DFT results

## Cu₂ZnZrSe₄ (Ama2, #40)
r²SCAN results
ΔE relative to the I-42m configuration: -8.797 meV per atom

## LiNaAl2Se4 (Amm2)
HSE results
ΔE relative to the I-42m configuration: 7.056 meV per atom

## ZnIn₂SnSb₄ (Pmm2, #25)
r²SCAN results
ΔE relative to the I-42m configuration: 18.57 meV per atom

## Mg₂AgAlS₄ (Aem2, #39)
TPSS results
remark: doubtful: it includes the strain energy of another functional's geometry
ΔE relative to the I-42m configuration: 28.27 meV per atom